Simulation summary

| Formula | Symmetry | System | Functional | Remark | Result |
|---|---|---|---|---|---|
| ordered Mg₀.₅Zn₀.₅Te | Pna2₁, orthorhombic | - | LDA | doubtful: it includes the strain energy of another functional's geometry | formation energy -0.6 eV/atom |
| Sc₄RhPt₂Zn(101̄0) | R3̄m, rhombohedral | film thickness 4.0 Å | r2SCAN | - | density of states within about 0.2 eV of the Fermi level 0.625 states/eV per atom |
| VIrCuGa | F4̄3m, cubic | - | r2SCAN | - | lowest optical phonon at the zone centre (negative if imaginary) 109.0 cm⁻¹ |
| V2Fe | P-3m1 | - | r2SCAN | - | formation energy 0.0 eV/atom |